First-principles data

Compound  Space group  Theory  Result
Nb4Ru7Ge6  Im-3m  r²SCAN  real part of the dielectric function at 633 nm 7.6; optical dielectric constant (imaginary part, 633 nm) 38
C8H20Cl3NPd  C2/m  r2SCAN+rVV10  electron DOS effective mass 11 m₀; CB effective density of states at 300 K 8.9e+20 cm^-3; CB1–CB2 separation 0.12 eV; hole DOS effective mass 21 m₀; effective density of states in the valence band at 300 K 2.3e+21 cm^-3; energy spacing of the two uppermost valence bands 0.03 eV
monoclinic Na₂Ti(BO₃)₂  C2/m, #12  r²SCAN  electron effective mass m* 2.90 m₀
tetragonal BaYMn₂S₅  P4/mmm, #123  r²SCAN  σ_abs/V for a small spherical nanoparticle in water at λ = 400–700 nm 5.6 μm²/μm³; σ_abs/V for a small spherical nanoparticle in water at λ = 700–1350 nm 6.3 μm²/μm³
Ce2PuZrN4  P2/m  r²SCAN  shortest Zr–N distance 2.29 Å; shortest Pu–N distance 2.44 Å; shortest Ce–N distance 2.47 Å
RbLiTeCl6  P312  r2SCAN+rVV10  cell volume per atom 30 Å3/atom
tetragonal KPbAcCl₆  P4₂nm, #102  r2SCAN+rVV10  E_form -2.2 eV atom⁻¹
monoclinic HfTaTe₄  C2/m, #12  r2SCAN+rVV10  stiffness matrix element C46 -11.2 GPa